Relaxed structures from a DFT study of the step Cl* + H* → HCl(g) (at neighbouring atoms of two dimers in one row (Si-Cl and Si-H)) on otherwise clean Si0.25Ge0.75(001)-2×1

They can include metastable forms, forms that only their symmetry keeps from distorting, and reference structures, such as a clean host or a free molecule. Many lattices were held, and may come from another functional. Learned potentials proposed many of the starting structures, and made any amorphous part.

A slab (1 Cl, 84 Ge, 33 H and 28 Si atoms), relaxed in r2SCAN+rVV10 with the first 64 atoms held:
146
Lattice="15.8444 0 0 0 15.8444 0 0 0 21" pbc="T T F"
H 1.981 0.81 4.75
H 5.942 0.81 4.75
H 9.903 0.81 4.75
H 13.864 0.81 4.75
H 1.981 3.152 4.75
H 5.942 3.152 4.75
H 9.903 3.152 4.75
H 13.864 3.152 4.75
H 1.981 4.771 4.75
H 9.903 4.771 4.75
H 13.864 4.771 4.75
H 1.981 7.113 4.75
H 9.903 7.113 4.75
H 13.864 7.113 4.75
H 1.981 8.732 4.75
H 5.942 8.732 4.75
H 9.903 8.732 4.75
H 1.981 11.074 4.75
H 5.942 11.074 4.75
H 9.903 11.074 4.75
H 9.903 12.693 4.75
H 13.864 12.693 4.75
H 9.903 15.035 4.75
H 13.864 15.035 4.75
H 5.942 4.809 4.782
H 5.942 7.075 4.782
H 13.864 8.77 4.782
H 13.864 11.036 4.782
H 1.981 12.731 4.782
H 5.942 12.731 4.782
H 1.981 14.997 4.782
H 5.942 14.997 4.782
Ge 1.981 1.981 5.75
Ge 5.942 1.981 5.75
Ge 9.903 1.981 5.75
Ge 13.864 1.981 5.75
Ge 1.981 5.942 5.75
Si 5.942 5.942 5.75
Ge 9.903 5.942 5.75
Ge 13.864 5.942 5.75
Ge 1.981 9.903 5.75
Ge 5.942 9.903 5.75
Ge 9.903 9.903 5.75
Si 13.864 9.903 5.75
Si 1.981 13.864 5.75
Si 5.942 13.864 5.75
Ge 9.903 13.864 5.75
Ge 13.864 13.864 5.75
Ge 0 1.981 7.151
Ge 3.961 1.981 7.151
Si 7.922 1.981 7.151
Ge 11.883 1.981 7.151
Ge 0 5.942 7.151
Si 3.961 5.942 7.151
Ge 7.922 5.942 7.151
Ge 11.883 5.942 7.151
Ge 0 9.903 7.151
Ge 3.961 9.903 7.151
Ge 7.922 9.903 7.151
Si 11.883 9.903 7.151
Ge 0 13.864 7.151
Ge 3.961 13.864 7.151
Si 7.922 13.864 7.151
Ge 11.883 13.864 7.151
Si 7.899 0 8.464
Si 15.829 0.005 8.544
Ge 7.849 3.933 8.548
Ge 3.978 3.996 8.544
Ge 11.95 7.949 8.546
Ge 7.881 11.909 8.54
Si 11.915 11.853 8.487
Si 15.824 11.881 8.529
Ge 3.979 0.003 8.566
Ge 11.971 0 8.579
Ge 11.887 3.956 8.585
Ge 15.76 3.962 8.565
Ge 0.027 7.921 8.581
Ge 3.995 7.892 8.55
Ge 7.921 7.925 8.584
Ge 3.941 11.881 8.573
Si 1.918 11.85 9.843
Ge 9.939 11.854 9.84
Si 1.956 15.833 9.821
Ge 9.881 15.8 9.824
Ge 9.846 3.95 9.903
Ge 1.941 3.986 9.866
Ge 9.96 7.941 9.927
Si 2.026 7.965 9.886
Ge 5.996 0.016 9.995
Si 13.941 0.037 10.007
Ge 5.92 11.893 10.045
Ge 13.851 11.881 9.953
Ge 13.827 3.934 10.098
Ge 5.91 3.982 10.077
Ge 5.956 7.908 10.056
Ge 13.906 7.904 10.05
Ge 1.973 1.945 11.201
Si 1.982 9.922 11.174
Si 9.88 13.827 11.173
Ge 1.981 13.85 11.172
Ge 9.877 1.917 11.271
Ge 9.893 5.93 11.308
Ge 1.977 5.997 11.264
Si 9.905 9.936 11.257
Ge 13.882 13.899 11.401
Si 13.864 1.927 11.458
Ge 5.9 1.975 11.511
Ge 5.94 9.904 11.491
Ge 13.877 9.915 11.466
Ge 5.928 13.894 11.486
Ge 13.889 5.936 11.559
Ge 5.987 5.957 11.567
Si 8.043 13.878 12.676
Ge 11.775 14.037 12.696
Si 3.821 1.853 12.768
Ge 11.831 1.85 12.8
Ge 0.042 2.094 12.79
Si 0.104 5.831 12.845
Ge 11.801 9.715 12.804
Ge 3.83 9.814 12.767
Ge 8.045 9.902 12.779
Ge 0.136 9.96 12.76
Ge 0.08 13.712 12.801
Si 3.85 14.041 12.752
Ge 7.947 2.117 12.922
Ge 8.061 5.929 12.922
Ge 3.892 6.081 12.879
Ge 11.814 6.094 12.903
Si 8.932 0.05 13.515
Si 0.992 7.861 13.516
Ge 2.97 3.944 13.599
Ge 10.925 3.963 13.636
Ge 11.069 11.889 13.556
Ge 2.983 11.962 13.559
Ge 0.982 15.835 13.597
Si 8.647 11.954 13.902
Si 8.744 7.961 14.046
Ge 3.387 0.013 14.357
Ge 0.575 3.97 14.403
Ge 3.269 7.975 14.432
Ge 0.611 11.84 14.419
Ge 11.231 15.827 14.392
Ge 8.549 3.996 14.502
Ge 11.228 7.952 14.504
H 8.303 12.003 15.351
Cl 7.806 8.06 15.913

A slab (1 Cl, 84 Ge, 33 H and 28 Si atoms), relaxed in rev-vdW-DF2 with the first 64 atoms held:
146
Lattice="15.8444 0 0 0 15.8444 0 0 0 21" pbc="T T F"
H 1.981 0.81 4.75
H 5.942 0.81 4.75
H 9.903 0.81 4.75
H 13.864 0.81 4.75
H 1.981 3.152 4.75
H 5.942 3.152 4.75
H 9.903 3.152 4.75
H 13.864 3.152 4.75
H 1.981 4.771 4.75
H 9.903 4.771 4.75
H 13.864 4.771 4.75
H 1.981 7.113 4.75
H 9.903 7.113 4.75
H 13.864 7.113 4.75
H 1.981 8.732 4.75
H 5.942 8.732 4.75
H 9.903 8.732 4.75
H 1.981 11.074 4.75
H 5.942 11.074 4.75
H 9.903 11.074 4.75
H 9.903 12.693 4.75
H 13.864 12.693 4.75
H 9.903 15.035 4.75
H 13.864 15.035 4.75
H 5.942 4.809 4.782
H 5.942 7.075 4.782
H 13.864 8.77 4.782
H 13.864 11.036 4.782
H 1.981 12.731 4.782
H 5.942 12.731 4.782
H 1.981 14.997 4.782
H 5.942 14.997 4.782
Ge 1.981 1.981 5.75
Ge 5.942 1.981 5.75
Ge 9.903 1.981 5.75
Ge 13.864 1.981 5.75
Ge 1.981 5.942 5.75
Si 5.942 5.942 5.75
Ge 9.903 5.942 5.75
Ge 13.864 5.942 5.75
Ge 1.981 9.903 5.75
Ge 5.942 9.903 5.75
Ge 9.903 9.903 5.75
Si 13.864 9.903 5.75
Si 1.981 13.864 5.75
Si 5.942 13.864 5.75
Ge 9.903 13.864 5.75
Ge 13.864 13.864 5.75
Ge 0 1.981 7.151
Ge 3.961 1.981 7.151
Si 7.922 1.981 7.151
Ge 11.883 1.981 7.151
Ge 0 5.942 7.151
Si 3.961 5.942 7.151
Ge 7.922 5.942 7.151
Ge 11.883 5.942 7.151
Ge 0 9.903 7.151
Ge 3.961 9.903 7.151
Ge 7.922 9.903 7.151
Si 11.883 9.903 7.151
Ge 0 13.864 7.151
Ge 3.961 13.864 7.151
Si 7.922 13.864 7.151
Ge 11.883 13.864 7.151
Si 7.898 0.001 8.471
Si 11.917 11.845 8.501
Ge 3.97 0.004 8.611
Ge 11.974 0.001 8.624
Si 15.83 0.007 8.569
Ge 7.843 3.929 8.588
Ge 3.975 4.003 8.576
Ge 11.877 3.955 8.627
Ge 15.751 3.963 8.611
Ge 0.042 7.919 8.619
Ge 3.99 7.885 8.587
Ge 7.928 7.924 8.624
Ge 11.955 7.952 8.582
Ge 3.935 11.881 8.61
Ge 7.89 11.915 8.579
Si 15.835 11.879 8.561
Ge 1.941 3.987 9.947
Si 1.916 11.847 9.911
Ge 9.961 11.846 9.908
Si 1.936 15.831 9.883
Ge 9.862 15.794 9.882
Ge 6.01 0.018 10.041
Ge 9.838 3.941 9.995
Ge 9.967 7.939 10.013
Si 2.03 7.97 9.967
Ge 13.848 11.878 9.987
Si 13.96 0.042 10.052
Ge 5.901 3.986 10.148
Ge 5.957 7.906 10.119
Ge 13.917 7.9 10.112
Ge 5.918 11.899 10.105
Ge 13.813 3.93 10.176
Ge 1.965 1.93 11.309
Si 1.988 9.927 11.263
Si 9.874 13.824 11.258
Ge 1.975 13.851 11.269
Ge 9.867 1.893 11.401
Ge 9.905 5.925 11.443
Ge 1.988 6.005 11.387
Si 9.911 9.939 11.367
Si 13.865 1.908 11.532
Ge 13.875 9.92 11.548
Ge 13.884 13.903 11.461
Ge 5.893 1.97 11.603
Ge 5.938 9.908 11.579
Ge 5.926 13.903 11.574
Ge 13.897 5.938 11.663
Ge 5.998 5.963 11.675
Si 8.048 13.893 12.774
Ge 11.776 14.085 12.791
Si 3.82 1.836 12.89
Ge 11.853 1.818 12.93
Ge 0.015 2.107 12.918
Ge 11.809 9.677 12.937
Ge 3.828 9.806 12.892
Ge 8.042 9.914 12.906
Ge 0.141 9.963 12.872
Ge 0.062 13.683 12.927
Si 3.851 14.079 12.866
Si 0.102 5.816 12.984
Ge 3.912 6.115 13.041
Ge 7.918 2.138 13.085
Ge 8.061 5.923 13.087
Ge 11.838 6.128 13.07
Si 8.938 0.058 13.658
Ge 2.961 3.944 13.74
Si 1.001 7.849 13.652
Ge 11.08 11.902 13.667
Ge 2.969 11.985 13.692
Ge 0.985 15.83 13.743
Ge 10.932 3.957 13.787
Si 8.638 11.984 14.035
Si 8.75 7.976 14.204
Ge 3.429 0.019 14.556
Ge 0.535 3.968 14.603
Ge 0.575 11.823 14.617
Ge 11.257 15.814 14.607
Ge 8.53 3.998 14.733
Ge 3.282 8.002 14.656
Ge 11.246 7.969 14.747
H 8.279 12.041 15.493
Cl 7.753 8.094 16.069

A slab (1 Cl, 84 Ge, 33 H and 28 Si atoms), relaxed in PBEsol with the first 64 atoms held:
146
Lattice="15.8444 0 0 0 15.8444 0 0 0 21" pbc="T T F"
H 1.981 0.81 4.75
H 5.942 0.81 4.75
H 9.903 0.81 4.75
H 13.864 0.81 4.75
H 1.981 3.152 4.75
H 5.942 3.152 4.75
H 9.903 3.152 4.75
H 13.864 3.152 4.75
H 1.981 4.771 4.75
H 9.903 4.771 4.75
H 13.864 4.771 4.75
H 1.981 7.113 4.75
H 9.903 7.113 4.75
H 13.864 7.113 4.75
H 1.981 8.732 4.75
H 5.942 8.732 4.75
H 9.903 8.732 4.75
H 1.981 11.074 4.75
H 5.942 11.074 4.75
H 9.903 11.074 4.75
H 9.903 12.693 4.75
H 13.864 12.693 4.75
H 9.903 15.035 4.75
H 13.864 15.035 4.75
H 5.942 4.809 4.782
H 5.942 7.075 4.782
H 13.864 8.77 4.782
H 13.864 11.036 4.782
H 1.981 12.731 4.782
H 5.942 12.731 4.782
H 1.981 14.997 4.782
H 5.942 14.997 4.782
Ge 1.981 1.981 5.75
Ge 5.942 1.981 5.75
Ge 9.903 1.981 5.75
Ge 13.864 1.981 5.75
Ge 1.981 5.942 5.75
Si 5.942 5.942 5.75
Ge 9.903 5.942 5.75
Ge 13.864 5.942 5.75
Ge 1.981 9.903 5.75
Ge 5.942 9.903 5.75
Ge 9.903 9.903 5.75
Si 13.864 9.903 5.75
Si 1.981 13.864 5.75
Si 5.942 13.864 5.75
Ge 9.903 13.864 5.75
Ge 13.864 13.864 5.75
Ge 0 1.981 7.151
Ge 3.961 1.981 7.151
Si 7.922 1.981 7.151
Ge 11.883 1.981 7.151
Ge 0 5.942 7.151
Si 3.961 5.942 7.151
Ge 7.922 5.942 7.151
Ge 11.883 5.942 7.151
Ge 0 9.903 7.151
Ge 3.961 9.903 7.151
Ge 7.922 9.903 7.151
Si 11.883 9.903 7.151
Ge 0 13.864 7.151
Ge 3.961 13.864 7.151
Si 7.922 13.864 7.151
Ge 11.883 13.864 7.151
Si 7.899 0 8.46
Si 15.83 0.006 8.545
Si 11.919 11.85 8.486
Si 15.828 11.881 8.536
Ge 3.98 0.004 8.579
Ge 11.976 0 8.591
Ge 7.841 3.931 8.56
Ge 3.976 3.999 8.552
Ge 11.879 3.955 8.598
Ge 15.751 3.963 8.58
Ge 0.033 7.92 8.591
Ge 3.995 7.889 8.561
Ge 7.926 7.925 8.595
Ge 11.954 7.949 8.558
Ge 3.939 11.881 8.582
Ge 7.885 11.912 8.553
Si 1.95 15.835 9.832
Ge 9.875 15.789 9.834
Ge 9.837 3.939 9.934
Ge 1.938 3.991 9.888
Si 2.028 7.971 9.909
Ge 9.951 11.844 9.855
Si 1.918 11.851 9.86
Ge 6.005 0.02 10.005
Si 13.953 0.039 10.014
Ge 9.964 7.938 9.955
Ge 13.85 11.881 9.958
Ge 13.816 3.933 10.123
Ge 5.903 3.987 10.1
Ge 5.959 7.907 10.073
Ge 13.913 7.902 10.067
Ge 5.918 11.898 10.06
Ge 1.969 1.941 11.228
Si 1.983 9.928 11.199
Si 9.88 13.819 11.194
Ge 1.979 13.855 11.196
Ge 9.872 1.895 11.314
Ge 1.98 6.005 11.303
Si 9.906 9.937 11.295
Ge 9.898 5.924 11.355
Ge 13.887 13.902 11.41
Si 13.866 1.918 11.473
Ge 5.895 1.975 11.535
Ge 5.94 9.907 11.511
Ge 13.877 9.917 11.483
Ge 5.922 13.902 11.506
Ge 13.895 5.937 11.59
Ge 5.994 5.962 11.603
Si 8.042 13.894 12.687
Ge 11.777 14.075 12.712
Si 3.817 1.843 12.797
Ge 11.842 1.828 12.833
Ge 0.035 2.099 12.82
Ge 11.806 9.69 12.837
Ge 3.827 9.812 12.795
Ge 8.04 9.908 12.821
Ge 0.139 9.957 12.784
Ge 0.076 13.686 12.833
Si 3.846 14.08 12.78
Si 0.104 5.803 12.889
Ge 3.898 6.112 12.926
Ge 7.934 2.14 12.97
Ge 8.064 5.928 12.981
Ge 11.826 6.117 12.955
Si 8.956 0.068 13.51
Si 1.015 7.842 13.511
Ge 11.07 11.898 13.536
Ge 2.956 3.953 13.607
Ge 10.917 3.962 13.642
Ge 2.964 11.983 13.556
Ge 0.999 15.826 13.604
Si 8.654 11.976 13.917
Si 8.766 7.969 14.09
Ge 3.392 0.025 14.422
Ge 0.573 3.956 14.463
Ge 3.266 7.996 14.497
Ge 0.609 11.824 14.47
Ge 11.234 15.826 14.463
Ge 8.557 3.999 14.567
Ge 11.239 7.962 14.581
H 8.336 12.032 15.386
Cl 7.856 8.064 15.98
